Calculated properties

According to ωB97X-D3(BJ), gaseous RhBr(CO)3 (name: bromotricarbonylrhodium) has a zero-point energy of 0.705 eV, a lowest harmonic wavenumber of 50 cm-1 and a highest harmonic wavenumber of 2273 cm-1.
At the rev-vdW-DF2 level, N(CH3)2 transfer from adsorbed Al(N(CH3)2)Cl to the Al/Sc-terminated Al3Sc(111) surface leaving adsorbed AlCl (remark: this method puts whole depositions too far uphill) shows a reaction energy (each species adsorbed separately) of 0.37 eV.
According to HSE06 + Boltzmann transport with a constant mean free path, C40 NbSi2 [P6222] (at the r2SCAN equilibrium geometry) (remark: the same calculation in r2SCAN missed its lab check; the mean Hall coefficient's sign depends on the scattering that is assumed) has an ordinary weak-field Hall coefficient at 295 K (negative if electron-like) (field along a) of 1.15 ×10⁻¹⁰ m³/C, an ordinary weak-field Hall coefficient at 295 K (negative if electron-like) (field along c) of 4.76 ×10⁻¹⁰ m³/C and an ordinary weak-field Hall coefficient at 295 K (negative if electron-like) (averaged over directions) of 2.35 ×10⁻¹⁰ m³/C.
According to transition-state theory on r2SCAN+rVV10, the reaction [C2F3O2]* + HfCl4 → Cl* + [C2F3O2]HfCl3 at a full inhibitor layer of CF3COOH (bound by CF3COOH + NH2* → C2O2F3* + NH3; 3.4 per nm²) on amorphous Si3N4 with 4.3 NH2 and 4.3 NH per nm² (1.16 nm² cell, gas at 10 Pa) (remark: not checked against measurements; its edge-sharing tetrahedra may be unusually reactive; one patch of a glass that a learned potential made; the slab has a lower form; with estimated vibrations) has a log10 of the prefactor of the reaction from the adsorbed state in s⁻¹ (250 °C) of 13.1 and a log10 of the rate constant of the reaction from the adsorbed state in s⁻¹ (250 °C) of -7.0.
According to DD-r2SCAN, the Si self-interstitial in 4H-SiC (spin state with total moment 0 μB for defect charge +4 and 1 μB for defect charge +3, metastable form of the defect at charge +4) (remark: one charge is never the lowest (negative U); an unsure charge correction; such values missed their lab check) has a relaxation energy (charge +4, from the geometry of charge +3) of 0.35 eV, a Huang Rhys factor (charge +4, from the geometry of charge +3) of 6.7, an effective phonon energy (charge +4, along the +4/+3 configuration coordinate) of 44 meV, a relaxation energy (charge +3, from the geometry of charge +4) of 0.39 eV, a Huang Rhys factor (charge +3, from the geometry of charge +4) of 7.0 and an effective phonon energy (charge +3, along the +4/+3 configuration coordinate) of 49 meV.
At the DD-RSH-CAM level, a W interstitial in ordered In0.125Al0.875N [Cm] (alloy with ordered site occupancies) (remark: a lower state may be missing; spin-orbit coupling matters here, and is left out; less sure for a partly filled d or f shell; this method missed its lab check) shows a transition level above valence band (+1/0) of 4.75 eV and a transition level below conduction band (+1/0) of 0.47 eV.
According to r2SCAN+rVV10, Ca-Si co-doped wurtzite AlN with 8.33% Ca and 8.33% Si on the cation sites ((0001) film, +3% epitaxial strain, one Al40Ca4Si4N48 SQS supercell) has a mean Born effective charge of Al (perpendicular to c) of 2.57 e, a mean Born effective charge of Al (along c) of 2.73 e, a mean Born effective charge of Ca (perpendicular to c) of 2.11 e, a mean Born effective charge of Ca (along c) of 2.24 e, a mean Born effective charge of Si (perpendicular to c) of 3.11 e and a mean Born effective charge of Si (along c) of 3.32 e.
At the HSE06 on r2SCAN+rVV10 geometries level, wurtzite-type GaN with scandium substituted on 33.3% of the cation sites ((0001) film, +2% epitaxial strain, one Ga32Sc16N48 SQS supercell) (remark: this method missed its lab check) shows a calculated band gap (counting any defect levels) of 3.4 eV.